DFT results

Ba2 Ge3 Pt1 (space group P-62m), spin-unpolarized by r2SCAN+rVV10 -> mean atomic volume 27 A^3/atom
(001) Ac1 Nb1 O4 surface (space group I41/a) by r2SCAN meta-GGA -> valence band maximum below the vacuum level 6.9 eV